DFT results

Calculations on an Au1 Ba2 Rh1(0001) slab (P6_3/mmc) with r2SCAN+rVV10 yield a work function of 2.57 eV.
With r2SCAN, we obtain for a L12 NiPt3(221) slab a work function of 5.14 eV.
With r2SCAN, we obtain for an O1 Ti6(11-24) slab (P-31c) a work function of 3.49 eV.
With PBEsol, we obtain for an Al3 Ni1 Zr2(11-23) slab (R-3m) (no spin) a work function of 4.04 eV.
Calculations on a Ba1 Nb1 S3(211) slab (Pm-3m) with r2SCAN yield a work function of 4.60 eV.
Calculations on a Hg1 Ni2 Tb6(101) slab (Immm) (no spin) with r2SCAN yield a work function of 3.42 eV.
With r2SCAN+rVV10, we obtain for a Pb1 Te2(213) slab (I4/mcm) a work function of 4.90 eV.
Calculations on a Mn1 Mo1 V4(111) slab (P4/mmm) with r2SCAN yield a work function of 4.17 eV.
Calculations on an O7 Sc5(31-1) slab (C2/m) with PBEsol yield a work function of 1.63 eV.
Calculations on the (101) surface of PtZnGe (Pnma) with r2SCAN yield a work function of 4.48 eV.
Calculations on a Ca2 In1 N1(011) slab (Cmcm) with r2SCAN yield a work function of 2.92 eV.
Calculations on the (113) surface of Sc2MgZn3 (P4/mmm) with r2SCAN yield a work function of 3.43 eV.